Calculated properties

We ran r²SCAN on PbHg2F6 (Cmce, No. 64) and found that its magnetic moment is 0.00 μ_B/atom.

We ran r²SCAN on BaMg3Cd2Bi4 (P-3m1, No. 164) and found that its magnetic moment is 0.00 μ_B/atom.